Crystal  Symmetry  Functional  Result
RuSnSe  P21/c  PET-OMAD-S (machine-learned potential)  G_VRH 46.05 GPa; E_Hill 121.5 GPa; Poisson's ratio ν_H in the Hill approximation 0.319; polycrystalline longitudinal sound velocity 4.556 km/s; aggregate shear-wave velocity V_S 2.351 km/s; θ_D from the mean sound velocity 289.4 K
In2AlPdRh2Zr3  Amm2, No. 38  SevenNet-l3i5 (machine-learned potential)  G_VRH 17.72 GPa; E_Hill 50.13 GPa; Γ-point frequency of the computational cell's topmost phonon branch 302.3 cm^-1; alloy formation enthalpy from the P-62m parent compounds Zr3Rh2PdAl3 and Zr3Rh2PdIn3 -28.64 meV atom⁻¹; Poisson's ratio ν_H in the Hill approximation 0.415; polycrystalline longitudinal sound velocity 3.879 km/s
MgBa2As2  Cmc21, No. 36  MACE-MPA-0 (machine-learned potential)  G_VRH 18.28 GPa; E_Hill 46.30 GPa; Poisson's ratio ν_H in the Hill approximation 0.266; polycrystalline longitudinal sound velocity 3.580 km/s; aggregate shear-wave velocity V_S 2.021 km/s; θ_D from the mean sound velocity 208.0 K
Y3Si  Pnma  SevenNet-l3i5 (machine-learned potential)  G_VRH 19.72 GPa; E_Hill 53.01 GPa; Poisson's ratio ν_H in the Hill approximation 0.344; polycrystalline longitudinal sound velocity 4.317 km/s; aggregate shear-wave velocity V_S 2.106 km/s; θ_D from the mean sound velocity 233.3 K